Computed values

When Ag2HgSiPo4 [I-4] is calculated with r²SCAN+rVV10, the formation energy per atom is 0.09 eV atom⁻¹.